Calculated properties

crystal  space group  system  functional  result
Mo1 S3 Se1 W1  P3m1  -1.5% uniaxial strain along [1-100]  PBE+D3(BJ)  volume 17.8 Å³ per atom
B4 P1 Sb3  Cm  -  PBEsol  density 5.638 g/cm³; mean distance to the nearest neighbour 2.110 Å; lattice constant a 13.27 Å; lattice constant b 3.559 Å; lattice constant c 6.173 Å; β of the conventional cell 117.4 °